Simulation summary

With transition-state theory on optB88-vdW//r2SCAN+rVV10, we obtain for the reaction O-[C5H13O2Si]* + HfCp2Me2 → O-Hf(C5H5)2Me* + [C5H13O2Si]Me (HfCp2Me2 = bis(cyclopentadienyl)dimethylhafnium) at a full inhibitor layer of trimethoxy(propyl)silane (bound by Si(nPr)(OMe)3 + H* → SiC5H13O2* + CH4O; 2.8 per nm²), less one molecule per cell, on a-SiO2 with an OH site density of 4.1 sites/nm² (1.45 nm² slab cell, gas phase at 10 Pa) (remark: not checked against measurements; a higher saddle may lie on the way; from a constrained structure, not a true saddle; one patch of a glass that a learned potential made; the slab has a lower form; with estimated vibrations) a log10 of the net rate per site in s⁻¹, ignoring competing reactions (150 °C) of -20.6, a log10 of the net rate per site in s⁻¹, ignoring competing reactions (250 °C) of -17.3 and a log10 of the net rate per site in s⁻¹, ignoring competing reactions (350 °C) of -15.0.